Relaxed structures from a DFT study of S on P's site at the P core of the 30° Shockley partial in InP (F-43m)

They can include metastable forms and reference structures, such as a clean host or a free molecule. Learned potentials proposed many of the starting structures, and made any amorphous part.

The defect in the dipole's cell (In288P287S, charge +1), relaxed in r2SCAN:
576
Lattice="22.3452 -20.4671 0.9988 21.172 20.4671 -0.9253 0 0 16.707" pbc="T T T"
P 13.004 9.793 -0.401
In 27.55 7.218 -0.257
P 27.513 9.776 -0.258
In 15.438 10.633 -0.272
In 29.907 10.644 -0.343
P 17.896 6.388 -0.225
P 25.143 6.373 -0.196
In 20.318 7.227 -0.191
P 20.285 9.783 -0.206
In 22.699 10.628 -0.203
P 15.465 13.192 -0.247
P 22.699 13.186 -0.164
In 17.89 14.042 -0.171
In 25.105 14.034 -0.199
In 25.22 3.817 -0.135
P 17.962 16.599 -0.077
P 25.13 16.595 -0.116
In 20.383 17.467 -0.056
In 15.868 0.44 0.036
In 22.943 0.412 0.025
P 13.527 -0.483 0.142
In 27.998 -2.979 0.236
In 13.554 -3.043 0.293
P 30.529 -7.228 0.394
P 32.975 -3.741 0.37
In 11.175 -6.566 0.481
In 32.949 -6.318 0.486
P 11.225 -4.043 0.489
P 8.736 -7.278 0.618
In 6.344 -3.006 0.735
In 35.415 -2.925 0.85
P 6.388 -0.422 0.886
In 4.041 0.464 0.989
P 42.961 -0.441 1.1
In 40.564 0.424 1.167
P 4.412 3.001 1.231
P 35.619 -0.394 1.28
In 6.829 3.86 1.377
P 6.932 6.399 1.411
In 35.925 3.887 1.518
P 9.974 -0.635 1.639
P 35.968 6.438 1.558
In 9.368 7.223 1.641
P 33.521 3.128 1.689
In 31.145 7.287 1.701
P 31.129 9.835 1.728
In 11.799 10.68 1.671
P 11.906 2.915 1.754
P 14.248 6.385 1.77
P 28.762 6.387 1.826
P 16.655 9.788 1.827
In 26.311 10.625 1.837
In 14.329 3.832 1.853
In 28.826 3.825 1.888
P 21.525 6.376 1.905
In 16.678 7.232 1.855
In 23.938 7.222 1.893
P 23.903 9.779 1.882
In 19.077 10.633 1.882
P 19.091 13.191 1.92
P 26.304 13.183 1.874
In 21.505 14.043 1.935
P 31.263 -0.453 1.979
P 19.184 2.975 1.955
P 26.427 2.969 1.957
In 21.6 3.821 1.969
P 21.564 16.602 2.028
In 23.972 17.466 1.999
P 24.176 -0.443 2.11
In 12.252 0.392 2.149
In 19.351 0.426 2.135
In 26.577 0.415 2.072
P 16.948 -0.428 2.187
P 19.529 -17.483 2.298
In 21.931 -16.616 2.252
P 22.003 -14.06 2.336
In 24.412 -13.204 2.346
In 21.995 -6.392 2.341
P 21.93 -3.838 2.264
In 17.106 -2.983 2.3
In 24.344 -2.994 2.272
In 33.507 0.662 2.334
In 17.198 -13.192 2.398
P 17.201 -10.638 2.426
P 24.444 -10.649 2.373
In 19.608 -9.793 2.376
In 26.863 -9.805 2.419
P 19.584 -7.238 2.359
P 26.857 -7.249 2.386
In 14.753 -6.407 2.448
P 14.71 -3.848 2.409
P 29.233 -3.839 2.358
In 31.652 -2.949 2.395
In 29.278 -6.393 2.463
In 9.963 -3.11 2.478
P 31.729 -10.678 2.566
In 12.374 -9.819 2.564
P 12.355 -7.265 2.606
P 34.163 -7.216 2.602
In 7.53 -6.437 2.714
In 36.599 -6.396 2.83
P 7.557 -3.879 2.773
In 7.835 0.422 2.819
P 36.657 -3.838 2.92
In 39.103 -3.008 3.018
P 2.975 -0.438 3.101
P 39.37 -0.459 3.237
In 0.582 0.435 3.16
In 36.978 0.375 3.349
P 8.152 2.925 3.376
P 37.099 2.96 3.571
P 10.592 6.32 3.74
In 34.772 7.269 3.663
In 10.605 3.745 3.771
In 32.379 3.987 3.805
P 32.343 6.517 3.794
In 13.013 7.224 3.843
P 13.009 9.792 3.777
In 29.924 10.657 3.829
In 27.556 7.235 3.915
P 27.523 9.793 3.917
In 15.436 10.642 3.905
P 15.456 13.203 3.931
P 15.532 2.969 3.978
P 30.035 2.968 3.963
In 17.962 3.819 4.031
In 25.219 3.821 4.038
P 17.89 6.375 3.955
P 25.151 6.378 3.978
In 20.312 7.223 3.988
P 20.287 9.78 3.971
In 22.701 10.631 3.974
P 22.713 13.192 4.012
In 17.881 14.043 4.011
In 25.122 14.048 3.977
In 30.122 0.388 4.107
P 22.815 2.969 4.065
P 17.943 16.6 4.112
P 25.188 16.613 4.058
In 20.362 17.464 4.125
P 27.732 -0.452 4.198
P 20.583 -0.439 4.209
In 15.668 0.423 4.239
In 22.978 0.417 4.19
P 23.139 -17.474 4.332
In 25.554 -16.607 4.344
In 20.723 -2.99 4.348
In 18.316 -16.627 4.396
P 25.631 -14.054 4.432
In 20.793 -13.207 4.431
P 23.208 -7.243 4.437
In 18.379 -6.396 4.45
P 18.32 -3.841 4.381
P 25.565 -3.848 4.38
In 27.984 -2.993 4.421
P 13.226 -0.438 4.374
P 18.388 -14.064 4.473
In 28.051 -13.206 4.507
P 20.812 -10.648 4.463
P 28.095 -10.648 4.516
In 16.001 -9.8 4.526
In 23.225 -9.799 4.459
P 15.975 -7.247 4.519
In 25.628 -6.403 4.464
P 32.99 -3.728 4.544
In 13.479 -2.992 4.477
P 13.6 -10.653 4.62
In 30.52 -9.789 4.635
P 30.534 -7.22 4.57
In 11.114 -6.363 4.67
In 32.954 -6.309 4.662
P 11.059 -3.768 4.687
P 8.731 -7.254 4.793
In 6.43 -3.006 4.906
In 35.456 -2.968 5.021
P 6.738 -0.442 4.998
In 4.292 0.428 5.135
In 33.594 0.655 5.13
P 42.883 -0.443 5.289
In 40.491 0.429 5.37
P 4.45 2.982 5.411
P 35.841 -0.47 5.483
In 6.882 3.824 5.469
P 6.938 6.382 5.585
In 35.952 3.896 5.677
P 35.977 6.446 5.74
In 9.366 7.218 5.796
In 11.798 10.682 5.844
P 11.846 2.888 5.935
P 33.565 3.106 5.862
In 31.138 7.297 5.9
P 31.126 9.842 5.91
In 14.281 3.801 6.039
In 28.814 3.83 6.03
P 14.234 6.363 5.951
P 28.756 6.391 5.999
In 16.664 7.22 6.03
P 16.651 9.779 6
In 26.309 10.617 6.014
P 19.192 2.974 6.131
P 26.417 2.969 6.131
In 21.606 3.82 6.146
P 21.528 6.375 6.08
In 23.94 7.219 6.066
P 23.902 9.775 6.058
In 19.074 10.627 6.056
P 19.094 13.185 6.092
P 26.297 13.174 6.056
In 21.507 14.042 6.105
P 31.47 -0.38 6.182
P 21.572 16.602 6.191
In 23.979 17.475 6.155
P 16.971 -0.437 6.284
P 24.149 -0.448 6.303
In 19.367 0.424 6.27
In 26.539 0.415 6.273
In 21.925 -16.614 6.427
P 19.517 -17.48 6.473
P 22.002 -14.058 6.512
In 24.413 -13.198 6.521
P 24.448 -10.643 6.548
P 19.582 -7.237 6.544
In 21.994 -6.395 6.523
P 14.711 -3.858 6.536
P 21.926 -3.84 6.451
P 29.26 -3.815 6.531
In 17.104 -2.991 6.456
In 24.34 -2.998 6.454
In 17.205 -13.188 6.575
P 17.203 -10.634 6.612
In 19.61 -9.792 6.558
In 26.869 -9.798 6.598
P 26.868 -7.239 6.563
In 14.758 -6.415 6.606
In 29.291 -6.375 6.639
In 31.682 -2.904 6.571
In 12.105 0.4 6.565
P 31.731 -10.68 6.739
In 12.374 -9.827 6.701
P 12.359 -7.276 6.697
P 34.162 -7.215 6.779
In 7.525 -6.456 6.903
In 9.927 -3.107 6.915
In 36.596 -6.398 7.019
P 7.528 -3.906 6.995
P 36.646 -3.843 7.128
In 39.084 -2.992 7.206
P 3.005 -0.428 7.185
In 7.685 0.443 7.228
In 0.607 0.436 7.275
P 39.311 -0.44 7.459
In 36.918 0.455 7.604
P 8.096 2.963 7.58
P 9.934 -0.631 7.739
P 37.101 3.01 7.76
In 34.76 7.281 7.84
In 10.565 3.752 7.948
P 10.579 6.327 7.911
In 32.364 3.904 7.953
P 32.351 6.459 7.96
In 13.002 7.225 8.014
P 13.008 9.794 7.951
In 29.907 10.64 8.011
P 15.557 2.976 8.147
P 29.998 3.001 8.129
P 17.897 6.388 8.129
In 27.549 7.216 8.097
P 20.285 9.782 8.148
P 27.512 9.774 8.095
In 15.438 10.635 8.081
P 15.466 13.194 8.107
In 30.178 0.453 8.211
P 22.811 2.965 8.247
In 17.973 3.838 8.201
In 25.219 3.816 8.219
P 25.142 6.372 8.158
In 20.318 7.227 8.163
In 22.698 10.626 8.15
P 22.697 13.184 8.19
In 17.89 14.043 8.182
In 25.103 14.03 8.152
P 25.128 16.588 8.236
P 27.785 -0.436 8.345
P 17.963 16.6 8.276
In 20.384 17.468 8.295
P 20.536 -0.434 8.395
In 15.864 0.442 8.389
In 22.942 0.412 8.378
P 23.141 -17.475 8.5
In 25.558 -16.612 8.498
In 20.704 -2.986 8.525
P 13.525 -0.48 8.493
In 18.331 -16.618 8.58
P 25.634 -14.058 8.6
In 20.799 -13.205 8.61
P 20.82 -10.647 8.64
In 23.232 -9.798 8.637
P 23.217 -7.242 8.613
In 18.364 -6.391 8.629
In 25.636 -6.398 8.64
P 18.296 -3.833 8.56
P 25.579 -3.842 8.555
In 13.55 -3.037 8.647
In 27.998 -2.98 8.59
P 18.394 -14.058 8.652
In 28.058 -13.219 8.67
P 28.095 -10.658 8.693
In 15.984 -9.795 8.704
P 15.955 -7.237 8.7
P 30.53 -7.225 8.748
P 32.976 -3.739 8.723
P 13.573 -10.628 8.799
In 30.518 -9.795 8.807
In 11.176 -6.572 8.837
In 32.95 -6.317 8.839
P 11.227 -4.054 8.846
P 8.736 -7.283 8.972
In 6.343 -3.012 9.087
In 35.416 -2.924 9.203
P 6.39 -0.445 9.219
In 4.056 0.468 9.341
P 42.961 -0.441 9.449
In 40.565 0.425 9.519
P 35.62 -0.393 9.633
P 4.408 3.002 9.6
In 6.854 3.835 9.652
P 6.926 6.387 9.778
In 35.926 3.887 9.871
P 35.969 6.439 9.911
P 9.985 -0.642 9.98
P 33.521 3.128 10.042
In 9.361 7.216 9.967
In 11.798 10.679 10.019
P 11.894 2.923 10.076
P 14.247 6.386 10.119
In 31.145 7.287 10.056
P 31.129 9.835 10.084
In 14.308 3.831 10.199
In 28.826 3.825 10.241
P 28.762 6.386 10.18
In 16.675 7.232 10.207
In 23.937 7.221 10.247
P 16.655 9.787 10.18
P 23.903 9.778 10.236
In 19.076 10.633 10.235
In 26.311 10.623 10.191
P 26.304 13.182 10.227
P 31.264 -0.454 10.333
P 19.182 2.975 10.311
P 26.427 2.968 10.311
In 21.598 3.821 10.324
P 21.524 6.375 10.259
P 19.09 13.19 10.274
In 21.504 14.041 10.287
In 23.97 17.46 10.348
In 26.577 0.414 10.426
P 21.561 16.6 10.381
P 16.948 -0.427 10.539
P 24.176 -0.444 10.464
In 12.25 0.412 10.494
In 19.351 0.426 10.489
In 21.934 -16.618 10.601
P 21.93 -3.838 10.617
In 24.344 -2.994 10.625
P 19.531 -17.483 10.651
P 22.007 -14.061 10.689
In 24.419 -13.21 10.694
P 24.446 -10.653 10.727
In 19.609 -9.794 10.729
P 26.859 -7.254 10.742
P 19.584 -7.238 10.712
In 21.996 -6.393 10.693
P 29.233 -3.84 10.712
In 17.105 -2.982 10.653
In 31.652 -2.95 10.748
In 33.508 0.661 10.686
In 17.199 -13.193 10.75
P 17.202 -10.638 10.779
In 26.867 -9.812 10.774
In 14.753 -6.406 10.801
In 29.279 -6.395 10.817
P 14.71 -3.847 10.762
In 9.964 -3.109 10.829
P 31.729 -10.681 10.917
In 12.374 -9.82 10.92
P 12.356 -7.267 10.963
P 34.163 -7.216 10.956
In 7.531 -6.44 11.068
P 7.559 -3.883 11.126
In 7.838 0.422 11.131
In 36.599 -6.396 11.182
P 36.657 -3.838 11.274
In 39.103 -3.008 11.371
P 2.966 -0.444 11.442
In 0.576 0.433 11.511
P 39.37 -0.459 11.589
In 36.979 0.375 11.703
P 8.149 2.92 11.733
P 37.099 2.959 11.924
In 34.773 7.268 12.017
In 10.598 3.745 12.093
P 10.59 6.319 12.079
P 32.344 6.516 12.148
P 13.007 9.791 12.128
In 32.379 3.987 12.158
In 13.011 7.223 12.188
In 29.924 10.658 12.184
P 15.522 2.969 12.327
P 30.035 2.968 12.317
P 17.888 6.374 12.308
P 25.151 6.379 12.332
In 20.31 7.222 12.342
In 27.557 7.236 12.27
P 20.286 9.78 12.324
P 27.524 9.794 12.271
In 15.435 10.641 12.257
In 22.701 10.631 12.328
P 15.454 13.202 12.284
In 25.122 14.047 12.328
P 22.815 2.969 12.418
In 17.956 3.819 12.384
In 25.219 3.822 12.391
P 22.713 13.192 12.365
In 17.88 14.042 12.364
P 25.185 16.613 12.41
In 22.978 0.417 12.543
In 30.123 0.388 12.46
P 17.941 16.599 12.466
In 20.359 17.462 12.478
P 27.732 -0.453 12.552
P 20.583 -0.439 12.562
In 15.669 0.424 12.59
P 23.128 -17.477 12.691
In 18.316 -16.628 12.748
In 25.54 -16.61 12.685
P 18.32 -3.841 12.734
P 25.565 -3.849 12.733
In 20.723 -2.99 12.7
P 13.226 -0.436 12.718
P 18.388 -14.065 12.826
P 25.629 -14.058 12.791
In 20.793 -13.208 12.781
P 20.812 -10.649 12.816
In 23.224 -9.799 12.81
P 23.208 -7.243 12.79
In 18.379 -6.396 12.803
In 25.628 -6.403 12.817
In 13.479 -2.991 12.829
In 27.984 -2.994 12.774
In 28.052 -13.217 12.856
P 28.095 -10.658 12.878
In 16.001 -9.8 12.879
P 15.976 -7.247 12.872
P 30.533 -7.224 12.925
P 32.989 -3.73 12.898
P 13.601 -10.654 12.975
In 30.519 -9.794 12.985
In 11.114 -6.361 13.024
In 32.953 -6.311 13.015
P 11.059 -3.763 13.041
P 8.732 -7.252 13.148
In 6.428 -3.01 13.253
P 6.72 -0.431 13.32
In 35.456 -2.969 13.374
In 4.265 0.411 13.48
In 33.594 0.654 13.484
P 42.879 -0.445 13.642
In 40.488 0.428 13.724
In 6.822 3.821 13.738
P 35.841 -0.471 13.836
P 4.421 2.965 13.774
In 35.952 3.895 14.03
P 6.94 6.359 13.956
P 35.977 6.445 14.093
In 9.369 7.211 14.13
P 33.565 3.105 14.215
In 11.796 10.677 14.194
P 11.827 2.88 14.279
P 14.229 6.361 14.302
In 31.139 7.298 14.253
P 31.127 9.843 14.264
In 14.281 3.8 14.39
In 28.815 3.831 14.383
P 21.528 6.375 14.433
P 28.756 6.392 14.352
In 16.663 7.219 14.383
In 23.94 7.22 14.42
P 16.648 9.777 14.353
P 23.903 9.777 14.412
In 19.072 10.626 14.41
In 26.311 10.621 14.368
P 19.092 13.184 14.445
P 26.299 13.179 14.41
P 31.471 -0.382 14.535
P 19.191 2.974 14.482
P 26.418 2.969 14.484
In 21.606 3.821 14.498
In 21.506 14.04 14.459
P 21.568 16.6 14.545
In 23.975 17.468 14.509
P 16.971 -0.437 14.636
In 19.368 0.424 14.623
In 26.54 0.415 14.626
P 24.149 -0.448 14.656
P 19.511 -17.481 14.829
In 21.916 -16.614 14.782
P 21.926 -3.84 14.804
In 17.106 -2.991 14.809
In 24.34 -2.997 14.807
P 21.997 -14.057 14.866
In 17.205 -13.189 14.927
In 24.404 -13.194 14.869
P 24.445 -10.64 14.902
In 19.61 -9.792 14.91
P 19.582 -7.237 14.896
P 26.867 -7.238 14.917
In 21.993 -6.394 14.875
P 14.713 -3.857 14.887
P 29.26 -3.816 14.885
In 31.682 -2.905 14.924
In 12.126 0.398 14.913
P 17.203 -10.635 14.965
In 26.865 -9.796 14.95
In 14.76 -6.415 14.958
In 29.29 -6.377 14.992
P 31.728 -10.688 15.093
In 12.375 -9.825 15.055
P 12.36 -7.274 15.051
P 34.159 -7.219 15.133
In 7.526 -6.449 15.257
P 7.529 -3.892 15.348
In 9.928 -3.094 15.265
In 36.594 -6.401 15.373
P 36.644 -3.845 15.482
P 2.997 -0.433 15.54
In 39.082 -2.994 15.561
In 7.659 0.35 15.564
In 0.598 0.433 15.629
P 39.31 -0.442 15.814
S 8.086 2.956 15.932
In 36.917 0.454 15.958
P 9.94 -0.601 16.105
P 37.099 3.009 16.115
In 34.76 7.281 16.193
In 10.693 3.796 16.334
In 32.365 3.904 16.306
P 10.566 6.342 16.269
P 32.352 6.459 16.313
In 13.012 7.227 16.371
P 15.556 2.974 16.498
P 29.998 3.001 16.482
In 30.178 0.454 16.564
P 22.812 2.966 16.599
In 17.975 3.837 16.553
P 20.536 -0.434 16.748
P 27.785 -0.435 16.698
P 23.133 -17.477 16.856
In 18.327 -16.618 16.936
In 25.54 -16.598 16.854
P 18.297 -3.833 16.914
P 25.578 -3.84 16.907
In 20.705 -2.986 16.878
P 18.392 -14.058 17.007
P 25.623 -14.05 16.953
In 20.795 -13.203 16.964
In 28.044 -13.215 17.021
P 28.092 -10.657 17.045
P 20.818 -10.646 16.994
In 23.228 -9.796 16.99
P 23.216 -7.24 16.967
In 18.364 -6.391 16.982
In 25.634 -6.395 16.992
In 15.984 -9.796 17.058
P 15.956 -7.238 17.053
P 13.574 -10.628 17.152
In 30.517 -9.798 17.161
